Formula  Case  Theory  Remark  Result
HCOOH(ads) → COOH(ads) + H(ads) on Ir(111) at a CH2CHCH2 precoverage of 2.9 nm⁻²  cell cross-section 1.03 nm^2  rev-vdW-DF2  this method missed its lab check on clean surfaces' barriers; any barrier to entering the layer is left out  energy of the activated complex relative to the reactant in the gas phase 0.02 eV
HCHO* → HCO* + H* on Ru(0001) already carrying 5.9 × 10¹⁴ Cl adatoms/cm²  cell cross-section 1.02 nm^2  RPBE//rev-vdW-DF2  any barrier to entering the layer is left out  energy of the activated complex relative to the reactant in the gas phase 0.20 eV
dissociation step *RhCl(PF3)2 → *RhCl(PF3) + *PF3 on Cl/Rh(211) with 5.6 Cl atoms per nm² already on the surface  cell cross-section 1.78 nm^2  r2SCAN+rVV10//rev-vdW-DF2  the same calculation in rev-vdW-DF2 missed its lab check on clean surfaces' barriers; the slab's lower magnetic state isn't used  energy of the activated complex relative to the reactant in the gas phase -3.45 eV
the reaction HCOOH* → HCOO* + H* on Mo(321) precovered with 3.0 (CH3)3CN per nm²  1.67 nm² cell  rev-vdW-DF2  this method missed its lab check on clean surfaces' barriers; the layer has a lower arrangement that the search missed; counts from the reactant's rearranged layer; the search may have missed a lower arrangement of the layer; any barrier to entering the layer is left out  energy of the activated complex relative to the reactant in the gas phase -0.98 eV
the reaction Si3H8* → SiH3SiH2SiH2* + H* on Si-terminated IrSi(011) (axes b < a < c) precovered with 2.5 CH2CHCH2 per nm²  1.57 nm² cell  rev-vdW-DF2  this method missed its lab check on clean surfaces' barriers; the saddle has no imaginary mode on a rigid slab; the layer rearranges into a higher form than its reference, and a lower one may exist; any barrier to entering the layer is left out; the saddle is mainly another motion than the bond's breaking  energy of the activated complex relative to the reactant in the gas phase 0.09 eV
MoO2Br2(ads) → MoO2Br(ads) + Br(ads) on tetragonal MoSi2(112) (Si termination, Si precoverage 16.9 nm⁻²)  cell cross-section 1.24 nm^2  optB88-vdW//rev-vdW-DF2  the same calculation in rev-vdW-DF2 missed its lab check on clean surfaces' barriers; the layer has a lower arrangement that the search missed; the surface itself rearranges; counts from the reactant's rearranged layer; the top may be too high, as its layer is in a higher form than the reactant's  energy of the activated complex relative to the reactant in the gas phase -2.53 eV; ΔEa,app (covered − clean), with gas-phase reference states 0.41 eV
dissociation of adsorbed SiH2Cl2 into adsorbed SiHCl2 and H on the Ta-covered, Si-terminated TaSi2(10-12) surface (17.7 Ta nm⁻²)  cell cross-section 1.53 nm^2  optB88-vdW//rev-vdW-DF2  the same calculation in rev-vdW-DF2 missed its lab check on clean surfaces' barriers; the layer has a lower arrangement that the search missed; the barrier may be far too high, as the path may not begin at the reactant's lowest pose; the saddle is mainly another motion than the bond's breaking; further bonds break past the saddle  energy of the activated complex relative to the reactant in the gas phase -0.81 eV
reaction TiCpCl3* → TiCpCl2* + Cl* on Si-terminated C54-TiSi2(111) precovered with 5.1 I per nm²  cell cross-section 1.36 nm^2  r2SCAN+rVV10//rev-vdW-DF2  the same calculation in rev-vdW-DF2 missed its lab check on clean surfaces' barriers; any barrier to entering the layer is left out  energy of the activated complex relative to the reactant in the gas phase -0.06 eV